Simulation summary

GGA-PBE run on AuIn (space group P4/mmm), Cmmm symmetry prior to relaxation finished: formation enthalpy = -0.12 eV/atom [observed: AuIn (phase not stated): formation enthalpy = -10.8 kcal/mol, or -0.234 eV/atom (298.15 K)]
PBE0@PBE run on GeSi3O8 (space group P3), under biaxial strain of +2.4% in the (0001) plane finished: computed lowest direct band-gap energy E_dir = 7.370 eV
GGA-PBEsol run on boron subphosphide (B6P) (space group R-3m) finished: lowest optical phonon frequency at Γ (imaginary shown as negative) = 324.2 cm-1, average high-frequency dielectric constant = 7.626, n_avg (long-wavelength limit, mean over directions) = 2.761, signed birefringence (n_ε − n_ω) = 0.001 [observed: refractive index = 2.8 (at 589 nm, in the basal plane, 300 K)]
GGA-PBE run on Ruddlesden–Popper Ba3Zr2O7 finished: atomic volume = 16.3 Å3/atom
HSEsol run on SnGe3 (space group P3m1), strained +3% in shear between [1-100] and [11-20] (remark: doubtful: the step to a band edge, which was taken from another method's bands, may not hold here) finished: computed electronic band gap = 0.00 eV
GGA-PBEsol run on PbSnSSe (space group R3m), external pressure of 1 GPa finished: length of lattice vector a = 4.165 Å, lattice constant c = 20.40 Å, theoretical density = 7.102 g/cm³, mean nearest-neighbour distance = 2.908 Å, minimum first-shell distance around Sn = 2.866 Å, longest Sn bond length in the first coordination shell = 2.954 Å
MACE-MPA-0 (machine-learned potential) run on RuPtNi2Ge4 (space group Pm) finished: atomic volume = 15.0 Å3/atom
GGA-PBE run on W3TaS8 (space group P-6m2) (remark: doubtful: it includes the strain energy of another functional's geometry) finished: formation enthalpy = -0.91 eV/atom